Calculated properties

Task: estimate the DD-r2SCAN result for Cd on Si's site in β-Si3N4 (P63/m) (in its lowest form at each charge) (remark: not checked against measurements).
Answer: relaxation volume of the defect with charge -1, electron chemical potential at the VBM 15.5 Å^3 and relaxation volume ΔV$_{rel}$ of the -1 charge state, Fermi energy at the conduction band edge 13.3 Å^3

Task: estimate the hybrid DFT (HSE06) result for V$_{Al}$ in θ-Al$_2$O$_3$ (C2/m) (charge -2, spin 1/2, on the Al site with 4 O at a mean 1.77 Å, about Cs symmetry, nucleus: Al with 6 O at 1.84 to 1.96 Å, part of the defect, 3.55 Å from the atom with the most spin).
Answer: ²⁷Al nuclear quadrupole coupling constant (NQCC) 5.17 MHz, asymmetry parameter η 0.67 and site spin magnetisation (Voronoi-cell integration) 0.000 electrons